Calculated properties

According to r2SCAN+rVV10, Ca2AsI(10-14) on an InP(110) substrate has a work of interfacial separation of 0.809 J/m^2, a shortest interatomic distance across the interface of 2.78 angstrom and a potential step due to the interface dipole of -1.39 eV.
At the r2SCAN+rVV10 with HSE06 band edges level, Fd-3m MgIn2S4(100) on I-42m Cu2CdSnS4(001) shows a valence band offset ΔEv (positive if lower in the substrate) of -1.96 eV and a conduction band offset ΔEc (positive if lower in the substrate) of -0.300 eV.
According to r2SCAN+rVV10, NaBr(110) on an As2S3(010) substrate has a work of interfacial separation of 0.258 J/m^2, a shortest interatomic distance across the interface of 3.02 angstrom and a potential step due to the interface dipole of 0.278 eV.
According to HSE06 with r2SCAN's spin-orbit shift, the 2D heterostructure W0.5Mo0.5S2/PtTeS has a calculated band gap Eg of the bottom layer of 1.23 eV and a calculated band gap Eg of the top layer of 2.05 eV.